Substitutional Ga on the Ge site in monoclinic Ge1 N2 O1 Ti1 (Cc, #9) (1-in-6 replacement) was studied in DFT-PBEsol (remark: doubtful: the moment doesn't fit the electron count, so bands are partly filled on this k-mesh), where its computed widest gap near the Fermi level equals 2.583 eV and its computed gap between filled and empty levels equals 0.000 eV.

Within DD-RSH-CAM, Tl substituting for In in Sr3InCrO6 (R-3c) (1 in 4) (remark: not the ground state) is found to have a computed widest gap near the Fermi level of 4.694 eV, a computed gap between filled and empty levels of 4.694 eV, a net spin moment of the cell of 12 μB and a largest spin moment on one atom of 2.676 μB.

monoclinic ordered Cd₀.₂Hg₀.₈Te (Cm, #8) was studied in hybrid DFT (HSE06), where its computed widest gap near the Fermi level equals 0.214 eV and its computed gap between filled and empty levels equals 0.214 eV. When Cd0.2Hg0.8Te (alloy, F-43m) is measured, the band gap is 0.16 eV (298 K, optical absorption).

Within DFT (r2SCAN), substitutional Na on the Ca site in γ-anhydrous calcium sulfate (P6₄22, #181) (1-in-6 replacement) is found to have a computed widest gap near the Fermi level of 6.473 eV and a computed gap between filled and empty levels of 0.000 eV.

tetragonal Ba₂MnWO₆ (barium manganese tungstate) (I4/mmm, #139) was studied in DFT (r2SCAN) (remark: not the ground state; doubtful), where its computed widest gap near the Fermi level equals 0.728 eV.

A neutral F vacancy defect in trigonal K₂PdF₆ (potassium hexafluoropalladate(IV)) (P3̄m1, #164) (periodic cell with 27 atoms) was studied in DFT (r2SCAN), where its computed widest gap near the Fermi level equals 1.748 eV and its computed gap between filled and empty levels equals 1.748 eV.

Within RS-DDH, the neutral O interstitial in trigonal F6 In1 Na1 Ti1 (P312, #149) (periodic cell with 27 atoms) is found to have a computed widest gap near the Fermi level of 5.205 eV and a computed gap between filled and empty levels of 5.205 eV.

Within LC-ωPBE, orthorhombic As₂S₃ (arsenious sulfide) (Pnma, #62) is found to have a computed widest gap near the Fermi level of 5.913 eV and a computed gap between filled and empty levels of 5.913 eV. Experiment gives As2S3 (amorphous, glass) an optical gap of 2.39 eV (approximate).

Substitutional Cu on the Pb site in orthorhombic Cd3 Pb1 S1 Se3 (Pmm2, #25) (1-in-4 replacement) was studied in hybrid DFT (HSE06), where its computed widest gap near the Fermi level equals 1.267 eV and its computed gap between filled and empty levels equals 0.000 eV.

Substitutional Ga on the Ge site in tetragonal ordered BeSn₀.₅Ge₀.₅As₂ (I4̄, #82) (1-in-4 replacement) was studied in hybrid DFT (HSE06), where its computed widest gap near the Fermi level equals 1.204 eV and its computed gap between filled and empty levels equals 0.000 eV.

Within hybrid DFT (HSE06), rhombohedral Au1 Ba2 P1 (R3m, #160) is found to have a computed widest gap near the Fermi level of 1.365 eV and a computed gap between filled and empty levels of 1.365 eV.

Within rMS-RPBEl, monoclinic Al7 C4 Ge1 O4 (Cm, #8) (close dopant pair) is found to have a computed widest gap near the Fermi level of 0.519 eV and a computed gap between filled and empty levels of 0.000 eV.

Within BLYP, tetragonal Ca4 S1 Sb2 (I4̄2d, #122) is found to have a computed widest gap near the Fermi level of 1.196 eV and a computed gap between filled and empty levels of 1.196 eV.

Within hybrid DFT (HSE06), a neutral K interstitial in tetragonal H4 K1 Mg1 Rb1 (I4mm, #107) (periodic cell with 63 atoms) (remark: doubtful: the k-mesh, or the interpolation on it, may be too coarse) is found to have a computed widest gap near the Fermi level of 4.064 eV.

A neutral Br vacancy defect (site 2 of 3) in monoclinic Bi1 Br5 Sr4 (C2/m, #12) (periodic cell with 30 atoms) was studied in DD-PBE0, where its computed widest gap near the Fermi level equals 1.570 eV, its computed gap between filled and empty levels equals 1.570 eV, its net spin moment of the cell equals 1 μB and its largest spin moment on one atom equals 0.022 μB.

Substitutional Zn on the Cd site in tetragonal Ba2 Cd1 H6 (I4/mmm, #139) (1-in-5 replacement) was studied in DFT (r2SCAN), where its computed widest gap near the Fermi level equals 1.969 eV and its computed gap between filled and empty levels equals 1.969 eV.